Task: estimate the DFT (PBE) result for rock salt cadmium selenide.
Answer: ⟨vF⟩ 4.086 10⁵ m/s

Q: What does DFT (PBEsol) give for the (0 1 0) facet of ordered W₀.₆Mo₀.₄ (Fmmm, #69) (9.0 Å thick film)?
A: The electronic DOS in a window of about ±0.2 eV centered on the Fermi energy is 0.852 states/eV per atom.

Q: What does DFT (PBE) give for the S(N) defect in Ge₃N₄ (germanium(IV) nitride) (I4̄3d, #220) (1/16 substitution)?
A: The lattice constant a is 7.000 Å, the mean distance between the dopant and its 3 nearest neighbours is 2.264 Å and the relative change in volume per atom is 5.632 %.

Q: What does PET-OMat-S (machine-learned potential) give for the (010) surface of In3GaP2As2 (Cm) (4.2 Å film)?
A: The surface formation energy is 0.42 J m-2.